Computed values

With r²SCAN, we obtain for a Si vacancy near the interface of SiO2 on relaxed Si0.5Ge0.5(001) (0.8 Å into the Si0.5Ge0.5 from interface 2, at a site bonded to 1 Ge + 2 O + 1 Si) (remark: one site in one model; the defect moves or rebonds away from this site; the same calculation in HSE06 missed its lab check) a -1/-2 trap level above the Si0.5Ge0.5 valence band edge of 0.41 eV.